Calculated properties

Formula	Space group	System	Method	N(E) within ~0.4 eV of EF [states/eV per atom]
vanadium niobium carbide (VNb5C6)	#155	P = 3 GPa	DFT-r2SCAN	0.723
CSi3	P21/m	-	SCAN	0.151